Computed values

Within r2SCAN+rVV10, As substituting for Te (site 4 of 4) in Mo4SSe3Te4 in P3m1 (1 in 12) is found to have an a of 3.400 Å, a c-axis lattice parameter of 26.74 Å, an average bond length at the dopant site (3 nearest neighbors) of 2.541 Å and a per-atom volume change ΔV/V0 of -1.388 %.